First-principles data

triclinic W<sub>3</sub>Se<sub>2</sub>Br<sub>2</sub> (No. 2); r2SCAN+rVV10; crystallographic density D<sub>x</sub>: 9.12 g/cm3; energy relative to competing phases: 140 meV atom⁻¹; E<sub>coh</sub>: 5.15 eV atom⁻¹
tetragonal MgLaSi (No. 139); r²SCAN; crystallographic density D<sub>x</sub>: 4.26 g/cm3; energy relative to competing phases: 21 meV atom⁻¹; E<sub>coh</sub>: 4.02 eV atom⁻¹; electronic density of states at the Fermi level N(E<sub>F</sub>): 0.43 per eV per atom
tetragonal CuCaN (No. 131); r²SCAN; crystallographic density D<sub>x</sub>: 4.30 g/cm3; energy relative to competing phases: -65 meV atom⁻¹; E<sub>coh</sub>: 4.25 eV atom⁻¹
triclinic Re<sub>4</sub>Te<sub>3</sub>Se<sub>5</sub> (No. 1); r2SCAN+rVV10; crystallographic density D<sub>x</sub>: 9.12 g/cm3; E<sub>coh</sub>: 4.74 eV atom⁻¹